First-principles data

- H2InCl5 in P1, #1: HSE06+D3 calculated bandgap 5.14 eV
- C2HgN2 in I-42d, #122: r2SCAN+D3(BJ) calculated bandgap 4.93 eV
- PtYbAs in P-62m, #189, under 6 GPa pressure: HSE06 hybrid DFT (remark: 4f levels left out) calculated bandgap 0.00 eV
- ZnPtHfMg in P-42m, #111: HSE12s calculated bandgap 0.00 eV
- NaGeSb in P63mc: rSCAN calculated bandgap 0.22 eV
- α-diarsenic tritelluride in C2/m, #12: B1WC calculated bandgap 0.94 eV [lab value: band gap 1.0 eV (298 K)]
- hexagonal molybdenum(IV) telluride: HSE06 hybrid DFT calculated bandgap 1.19 eV [lab value: band gap 1.0 eV (2H, indirect, bulk)]
- AlNi6Ti5 in Immm, #71, cell parameters taken from Ti5Ru6Al: DFT (PBEsol) calculated bandgap 0.00 eV
- Ga2BaSe4 in Cccm, #66, under biaxial strain of +2.25% in the (010) plane: DFT-LDA calculated bandgap 1.71 eV
- Ba2Cu3O5 in Cmmm: vdW-DF3-opt2 calculated bandgap 0.00 eV
- InZn3Y4 in R-3m, #166, under biaxial strain of -2% in the (11-20) plane: r2SCAN meta-GGA calculated bandgap 0.00 eV
- AlPbZnZr in Pmmm, #47: GAM calculated bandgap 0.00 eV